{"formula": "NiCr2O7 (nickel(II) dichromate)", "sg": "P21", "case": "(001) surface, on: anion", "xc": "r2SCAN+U", "H adsorption energy at an anion site [eV]": -1.00}
{"formula": "Sr3Ca2V3O13", "sg": "P-1", "case": "(001) surface", "xc": "r2SCAN+U", "H adsorption energy at an anion site [eV]": 0.27}
{"formula": "AgNb2O6", "sg": "Pbcn", "case": "(100) surface, on: anion", "xc": "DFT-r2SCAN", "H adsorption energy at an anion site [eV]": -2.00}
{"formula": "K3MoO5", "sg": "C2/c", "case": "(110) surface, on: anion", "xc": "r2SCAN+U", "H adsorption energy at an anion site [eV]": -2.83}
{"formula": "AgSO4 (silver(II) sulphate)", "sg": "C2/c", "case": "(110) surface, on: anion", "xc": "DFT-r2SCAN", "H adsorption energy at an anion site [eV]": -1.79}
{"formula": "Y3MoO6", "sg": "R-3", "case": "(0001) surface", "xc": "r2SCAN+U", "H adsorption energy at an anion site [eV]": -0.52}
{"formula": "MoO3 (molybdic anhydride)", "sg": "P6322", "case": "(0001) surface, on: anion", "xc": "DFT-r2SCAN", "H adsorption energy at an anion site [eV]": -0.79}
{"formula": "Ca12Cr11TaO48", "sg": "C222", "case": "(301) surface, on: anion", "xc": "r2SCAN+U", "H adsorption energy at an anion site [eV]": -2.92}
{"formula": "Sm2MnRhO6", "sg": "P21/c", "case": "(010) surface, on: anion", "xc": "r2SCAN+U", "H adsorption energy at an anion site [eV]": -1.15}
{"formula": "Sc2VO5", "sg": "P1", "case": "(011) surface", "xc": "r2SCAN+U", "H adsorption energy at an anion site [eV]": -0.88}
{"formula": "double perovskite yttrium nickel manganite", "case": "(010) surface, on: anion", "xc": "r2SCAN+U", "H adsorption energy at an anion site [eV]": -1.86}
{"formula": "CoVO4", "sg": "Cmcm", "case": "(011) surface, on: anion", "xc": "r2SCAN+U", "H adsorption energy at an anion site [eV]": -1.75}